First-principles data

Formula & Symmetry & Functional & Result \\
\hline
CaMgPtGa & Amm2, No. 38 & r²SCAN & absorptive part of the interband relative permittivity at 0.5 eV 81; absorptive part of the interband relative permittivity at 0.75 eV 75; absorptive part of the interband relative permittivity at 1 eV 38; absorptive part of the interband relative permittivity at 1.25 eV 25; absorptive part of the interband relative permittivity at 1.5 eV 16; absorptive part of the interband relative permittivity at 2 eV 12 \\
BaSrSi2 & Pmc21 & r²SCAN & absorptive part of the interband relative permittivity at 3 eV 14; absorptive part of the interband relative permittivity at 5 eV 6.4 \\
La8IrCu2 & C2/m & r²SCAN & absorptive part of the interband relative permittivity at 0.5 eV 80; absorptive part of the interband relative permittivity at 0.75 eV 60; absorptive part of the interband relative permittivity at 1 eV 50; absorptive part of the interband relative permittivity at 1.25 eV 43; absorptive part of the interband relative permittivity at 1.5 eV 35; absorptive part of the interband relative permittivity at 2 eV 22 \\
PdGa$_4$ & P$\bar{4}$2$_1$c, No. 114 & r²SCAN & absorptive part of the interband relative permittivity at 0.5 eV 115; absorptive part of the interband relative permittivity at 0.75 eV 82; absorptive part of the interband relative permittivity at 1 eV 64; absorptive part of the interband relative permittivity at 1.25 eV 49; absorptive part of the interband relative permittivity at 1.5 eV 39; absorptive part of the interband relative permittivity at 2 eV 29 \\
HgBiAs & R3m & r2SCAN+rVV10 & absorptive part of the interband relative permittivity at 0.5 eV 5.5; absorptive part of the interband relative permittivity at 0.75 eV 8.9; absorptive part of the interband relative permittivity at 1 eV 7.8; absorptive part of the interband relative permittivity at 1.25 eV 11; absorptive part of the interband relative permittivity at 1.5 eV 15; absorptive part of the interband relative permittivity at 2 eV 20 \\
Ag$_7$In$_4$Ga & C2/m, No. 12 & r²SCAN & absorptive part of the interband relative permittivity at 3 eV 8.9; absorptive part of the interband relative permittivity at 5 eV 2.7 \\
SmRhGe & Pnma, No. 62 & r²SCAN & absorptive part of the interband relative permittivity at 3 eV 12; absorptive part of the interband relative permittivity at 5 eV 9.2 \\
V8Cr2Co & C2/m & r²SCAN & absorptive part of the interband relative permittivity at 0.5 eV 99; absorptive part of the interband relative permittivity at 0.75 eV 80; absorptive part of the interband relative permittivity at 1 eV 65; absorptive part of the interband relative permittivity at 1.25 eV 47; absorptive part of the interband relative permittivity at 1.5 eV 40; absorptive part of the interband relative permittivity at 2 eV 28 \\
Zr3Pd2PtIn3 & P-62m & r²SCAN & absorptive part of the interband relative permittivity at 0.5 eV 17; absorptive part of the interband relative permittivity at 0.75 eV 28; absorptive part of the interband relative permittivity at 1 eV 23; absorptive part of the interband relative permittivity at 1.25 eV 28; absorptive part of the interband relative permittivity at 1.5 eV 28; absorptive part of the interband relative permittivity at 2 eV 27 \\
ordered ScTe$_{0.75}$Se$_{0.25}$ & Cmmm, No. 65 & r²SCAN & absorptive part of the interband relative permittivity at 3 eV 4.3; absorptive part of the interband relative permittivity at 5 eV 7.9 \\
ZrTa$_4$Mn$_5$ & P4/mmm, No. 123 & r²SCAN & absorptive part of the interband relative permittivity at 3 eV 29; absorptive part of the interband relative permittivity at 5 eV 15 \\
Zr$_3$PSe$_3$ & P2$_1$/m, No. 11 & r²SCAN & absorptive part of the interband relative permittivity at 0.5 eV 19; absorptive part of the interband relative permittivity at 0.75 eV 17; absorptive part of the interband relative permittivity at 1 eV 18; absorptive part of the interband relative permittivity at 1.25 eV 15; absorptive part of the interband relative permittivity at 1.5 eV 12; absorptive part of the interband relative permittivity at 2 eV 11 \\
CaAg$_6$In$_6$ & Immm, No. 71 & r²SCAN & absorptive part of the interband relative permittivity at 0.5 eV 97; absorptive part of the interband relative permittivity at 0.75 eV 69; absorptive part of the interband relative permittivity at 1 eV 59; absorptive part of the interband relative permittivity at 1.25 eV 45; absorptive part of the interband relative permittivity at 1.5 eV 36; absorptive part of the interband relative permittivity at 2 eV 21 \\
Sc$_2$TiTaN$_4$ & P2/m, No. 10 & r²SCAN & absorptive part of the interband relative permittivity at 3 eV 2.3; absorptive part of the interband relative permittivity at 5 eV 5.2 \\
Sr$_3$Ag$_4$Ga$_2$ & C2/m, No. 12 & r²SCAN & absorptive part of the interband relative permittivity at 0.5 eV 76; absorptive part of the interband relative permittivity at 0.75 eV 61; absorptive part of the interband relative permittivity at 1 eV 36; absorptive part of the interband relative permittivity at 1.25 eV 25; absorptive part of the interband relative permittivity at 1.5 eV 19; absorptive part of the interband relative permittivity at 2 eV 13 \\
BaMg3Rh2 & Cmcm & r²SCAN & absorptive part of the interband relative permittivity at 0.5 eV 66; absorptive part of the interband relative permittivity at 0.75 eV 39; absorptive part of the interband relative permittivity at 1 eV 29; absorptive part of the interband relative permittivity at 1.25 eV 26; absorptive part of the interband relative permittivity at 1.5 eV 20; absorptive part of the interband relative permittivity at 2 eV 18 \\
Sr$_2$CaGa & P4/mmm, No. 123 & r²SCAN & absorptive part of the interband relative permittivity at 0.5 eV 77; absorptive part of the interband relative permittivity at 0.75 eV 64; absorptive part of the interband relative permittivity at 1 eV 27; absorptive part of the interband relative permittivity at 1.25 eV 15; absorptive part of the interband relative permittivity at 1.5 eV 11; absorptive part of the interband relative permittivity at 2 eV 4.7 \\
SrRh$_2$Ge$_2$ & I4/mmm, No. 139 & r²SCAN & absorptive part of the interband relative permittivity at 0.5 eV 20; absorptive part of the interband relative permittivity at 0.75 eV 21; absorptive part of the interband relative permittivity at 1 eV 20; absorptive part of the interband relative permittivity at 1.25 eV 19; absorptive part of the interband relative permittivity at 1.5 eV 16; absorptive part of the interband relative permittivity at 2 eV 15 \\
La$_4$IrPt$_2$ & C2/m, No. 12 & r²SCAN & absorptive part of the interband relative permittivity at 0.5 eV 53; absorptive part of the interband relative permittivity at 0.75 eV 35; absorptive part of the interband relative permittivity at 1 eV 25; absorptive part of the interband relative permittivity at 1.25 eV 26; absorptive part of the interband relative permittivity at 1.5 eV 20; absorptive part of the interband relative permittivity at 2 eV 16 \\
Y$_2$Pd$_4$InSn & P$\bar{3}$m1, No. 164 & r²SCAN & absorptive part of the interband relative permittivity at 3 eV 9.3; absorptive part of the interband relative permittivity at 5 eV 8.4 \\
Sr2PdGa4Ge3 & P-4m2 & r²SCAN & absorptive part of the interband relative permittivity at 3 eV 15; absorptive part of the interband relative permittivity at 5 eV 7.3 \\
ZrAgSn$_2$ & P4/nmm, No. 129 & r²SCAN & absorptive part of the interband relative permittivity at 0.5 eV 39; absorptive part of the interband relative permittivity at 0.75 eV 30; absorptive part of the interband relative permittivity at 1 eV 35; absorptive part of the interband relative permittivity at 1.25 eV 32; absorptive part of the interband relative permittivity at 1.5 eV 29; absorptive part of the interband relative permittivity at 2 eV 26 \\
Cu$_3$Si (tricopper silicide) & Fm$\bar{3}$m, No. 225 & r²SCAN & absorptive part of the interband relative permittivity at 0.5 eV 12; absorptive part of the interband relative permittivity at 0.75 eV 2.9; absorptive part of the interband relative permittivity at 1 eV 1.4; absorptive part of the interband relative permittivity at 1.25 eV 0.92; absorptive part of the interband relative permittivity at 1.5 eV 0.67; absorptive part of the interband relative permittivity at 2 eV 12 \\
Hf$_2$AuIn & P4/mmm, No. 123 & r²SCAN & absorptive part of the interband relative permittivity at 3 eV 12; absorptive part of the interband relative permittivity at 5 eV 9.7 \\